Task: estimate the r2SCAN meta-GGA result for a (110) slab of Hf2O7Sr3 (Ccce) (top layer O (out of SrO2), then SrO (out of SrO2) and HfO).
Answer: E_surf 1.36 J m-2

Q: What does r2SCAN meta-GGA give for a (010) slab of monoclinic MoO6Y2 (top layer 2 O, then 2 O, 2 O and Y)?
A: The E_surf is 1.13 J m-2.

Q: What does r2SCAN meta-GGA give for a (101) slab of BaMgSi (P4/nmm) (top layer Ba, then Mg)?
A: The E_surf is 0.78 J m-2.

Q: What does r2SCAN meta-GGA give for a (103) slab of Ir3Ni4 (I4/mmm) (top layer Ni, then Ni and Ir)?
A: The E_surf is 2.46 J m-2.

Task: estimate the r2SCAN+rVV10 result for a (110) slab of zirconium triselenide (Cmcm) (top layer Se, then Se and Zr).
Answer: E_surf 0.37 J m-2

Q: What does r2SCAN meta-GGA give for a (010) slab of CuGaSe3Zn (Cm) (top layer CuGaSe3Zn, then CuGaSe3Zn)?
A: The E_surf is 0.40 J m-2.

Task: estimate the r2SCAN meta-GGA result for the (10-10) surface of ErMg2 (P63/mmc) (ending in Er2Mg over 2 Mg).
Answer: E_surf 0.99 J m-2

Q: What does r2SCAN meta-GGA give for the (11-21) surface of Mo2C (P-31m) (ending in half a plane of C over 3 Mo)?
A: The E_surf is 2.50 J m-2.

Q: What does r2SCAN+U give for a (010) slab of Ca2HfMnO6 (P2_1/c) (top layer O, then O and Ca)?
A: The E_surf is 1.50 J m-2.

Task: estimate the r2SCAN meta-GGA result for a (001) slab of CoSiV (Pnma) (top layer V, then Si).
Answer: E_surf 2.93 J m-2

Task: estimate the r2SCAN meta-GGA result for a (110) slab of NaCl-type dysprosium phosphide (top layer DyP, then DyP).
Answer: E_surf 1.64 J m-2

Task: estimate the r2SCAN meta-GGA result for a (0001) slab of theta-tantalum mononitride (P-6m2) (top layer half a plane of N, then Ta).
Answer: E_surf 3.52 J m-2

Task: estimate the r2SCAN+rVV10 result for a (20-1) slab of SSeSi (C2/m) (top layer S, then Se).
Answer: E_surf 0.11 J m-2

Task: estimate the r2SCAN meta-GGA result for a (110) slab of Ba3Sn5 (Cmcm) (top layer Sn, then Ba).
Answer: E_surf 0.60 J m-2

Q: What does r2SCAN meta-GGA give for a (001) slab of F2OTe (P2_1) (top layer F, then Te)?
A: The E_surf is 0.14 J m-2.

Q: What does r2SCAN+U give for a (-112) slab of Cr2O14P4Sr (P-1) (top layer O, then half a plane of O and O)?
A: The E_surf is 1.08 J m-2.

Task: estimate the r2SCAN meta-GGA result for the (110) surface of W5Ge3 (I4/mcm) (ending in half a plane of Ge over W2Ge).
Answer: E_surf 1.49 J m-2

Q: What does r2SCAN meta-GGA give for a (11-3) slab of GeHfPd (P2_1/m) (top layer PdGe3, then 2 Hf)?
A: The E_surf is 1.71 J m-2.

Q: What does r2SCAN meta-GGA give for the (10-10) surface of La3CoGaS7 (P63) (ending in S over S and La)?
A: The E_surf is 0.79 J m-2.

Q: What does r2SCAN meta-GGA give for a (100) slab of CoCu2Pd3 (P4/mmm) (top layer half a plane of Pd, then CoCu2)?
A: The E_surf is 1.80 J m-2.

Q: What does r2SCAN meta-GGA give for a (102) slab of paracelsian-type Ga2O8Si2Sr (top layer GaO2, then Ga)?
A: The E_surf is 0.86 J m-2.

Task: estimate the r2SCAN meta-GGA result for the (001) surface of LuFe2Si2 (I4/mmm) (ending in half a plane of Lu over Si).
Answer: E_surf 2.22 J m-2

Q: What does r2SCAN meta-GGA give for a (110) slab of Mo3O12Rb2Zr (C2/c) (top layer O (out of RbMoO), then 2 O, RbMo (out of RbMoO) and RbO)?
A: The E_surf is 0.18 J m-2.

Q: What does r2SCAN meta-GGA give for the (10-10) surface of FeTi3S6 (P-31c) (ending in half a plane of Fe2S4 over Ti3S4)?
A: The E_surf is 0.57 J m-2.

Task: estimate the r2SCAN+rVV10 result for a (100) slab of AgGeS2Se (C2/m) (top layer S, then S and Ag).
Answer: E_surf 0.20 J m-2

Q: What does r2SCAN meta-GGA give for a (101) slab of Al2Zr3 (P4_2/mnm) (top layer ZrAl, then Zr)?
A: The E_surf is 1.80 J m-2.

Q: What does r2SCAN+rVV10 give for a (101) slab of AgAl5Se8 (P-42m) (top layer Se, then Se and 2 Al)?
A: The E_surf is 0.68 J m-2.

Q: What does r2SCAN meta-GGA give for a (100) slab of O6Si2Ti (C2/c) (top layer half a plane of O, then Si, half a plane of O and O)?
A: The E_surf is 0.80 J m-2.

Task: estimate the r2SCAN meta-GGA result for a (101) slab of As2Pd2Sr (I4/mmm) (top layer half a plane of Sr, then Pd).
Answer: E_surf 0.83 J m-2

Task: estimate the r2SCAN meta-GGA result for a (021) slab of BePd3 (Cmcm) (top layer Pd, then Pd and Be).
Answer: E_surf 1.79 J m-2

Task: estimate the r2SCAN meta-GGA result for a (011) slab of sodium bichromate (P-1) (top layer half a plane of O, then O, Cr, half a plane of O and Na2CrO3).
Answer: E_surf 0.27 J m-2

Q: What does r2SCAN meta-GGA give for a (001) slab of Ni4P16W (C2/c) (top layer P, then P and NiP)?
A: The E_surf is 0.95 J m-2.